Simulation summary

crystal	space group	system	theory	result
rhombohedral InAsF₆	R3̄	gap: G0W0	the Bethe-Salpeter equation (on r2SCAN's bands)	BSE-calculated electron–hole binding energy of the lowest-lying spin-singlet exciton 1.251 eV; energy of the first bright exciton relative to the lowest singlet exciton 0.000 meV; total oscillator strength f_tot of the first bright exciton 1.82 per nm³; oscillator strength of the first bright exciton along its strongest polarization direction 5.4 per nm³; exciton singlet–triplet splitting 1124.5 meV
FeOCl-type ZrNBr	-	-	the Bethe-Salpeter equation (on r2SCAN's bands)	BSE-calculated electron–hole binding energy of the lowest-lying spin-singlet exciton 0.311 eV; energy of the first bright exciton relative to the lowest singlet exciton 0.000 meV; total oscillator strength f_tot of the first bright exciton 0.53 per nm³; exciton singlet–triplet splitting 19.4 meV